Computed values

Compound & Symmetry & System & lab value & Theory & Remark & Result \\
\hline
ordered Ge$_{0.875}$Si$_{0.125}$ & C2/m & (110) slab, 13.0 Å film with H-terminated surfaces & - & GGA-PBE & - & electron affinity 3.6 eV \\
CuGaSSe & I212121 & neutral Se interstitial, 32-atom cell, from the pure elements & - & GGA-PBEsol & - & formation energy 2.3 eV \\
rutile VO$_2$ & - & (100) slab, 4.6 Å thick layer & VO2 (P21/c): work function 4.81 eV & PBE+U & - & work function 5.8 eV \\
Pb4SnSe5 & I4/mmm & (100) surface, 8.6 Å film & - & HSE & - & electron affinity 3.5 eV \\
SrNi$_2$As$_2$ & I4/mmm & (101) slab, 7.6 Å thick layer & - & GGA-PBEsol & - & surface energy 0.9 J/m² \\
GaAlN2 & R3m & neutral Ga-on-Al antisite, 28-atom cell, from the pure elements & - & BLYP & doubtful: it includes the strain energy of another functional's geometry & formation energy 2.5 eV \\
CoCu & P6$_3$/mmc & - & - & SevenNet-0 (machine-learned potential) & - & lowest optical phonon at the zone centre (negative if imaginary) 72.23 cm⁻¹ \\
GaSb & P3m1 & Ge$_{Ga}$ defect, site fraction 1/18 & - & GGA-PBE & doubtful: it includes the strain energy of another functional's geometry & substitution energy 0.7 eV \\
Na$_2$Te & Fm-3m & (110) slab, 10.4 Å thick layer & - & GGA-PBE & - & calculated band gap 2.1 eV \\
RhCo & R-3m & (10-10) slab, 6.1 Å thick layer & - & GGA-PBE & - & surface energy 2.2 J/m² \\
W3MoO12 & P4mm & neutral W vacancy (site 2 of 3), 32-atom cell & - & GGA-PBEsol & - & mean outward shift of the defect site's first shell of neighbours 0.089 Å; largest shift of a host atom 0.295 Å \\
In2PAs & R-3m & (11-20) surface, 9.8 Å film & - & GGA-PBE & - & density of states within about 0.2 eV of the Fermi level 0.547 states/eV per atom \\
InAl3N4 & P3m1 & neutral In vacancy, 32-atom cell & - & PBE+D3 & doubtful: the moment doesn't fit the electron count, so bands are partly filled on this k-mesh & net spin moment of the cell 2.266 μB; largest spin moment on one atom 0.528 μB \\
Sn$_2$Si$_3$CGe$_4$ & Imm2 & (010) slab, 4.0 Å thick layer & - & PET-OMat-S (machine-learned potential) & - & surface energy 0.7 J/m² \\
ordered Ge$_{1.5}$Si$_{1.5}$N$_4$ & P-6 & O$_{N}$ defect (next to 3 Ge), 6.25% O doping & - & PBE0 & doubtful & net spin moment of the cell 0.000 μB; largest spin moment on one atom 0.000 μB \\
Sc$_5$InN$_6$ & C2/m & - & - & GGA-PBE & - & shear modulus (Hill average) 134.2 GPa; Young's modulus (Hill average) 326.2 GPa; hole mass (harmonic mean over directions) 0.487 m_e \\